* orthorhombic CrTi2 [Cmcm, No. 63], at 8 GPa: LDA (VWN) density of states N(E) averaged over approximately EF ± 0.2 eV 1.369 states/eV per atom
* hexagonal AlSb (aluminum antimonide) [P63/mmc, No. 194], (0001) plane strained biaxially by +1%: PBEsol density of states N(E) averaged over approximately EF ± 0.2 eV 0.376 states/eV per atom, average band velocity magnitude at EF 8.189 10⁵ m/s, avg. in-plane stress (+ = tension) 0.843 GPa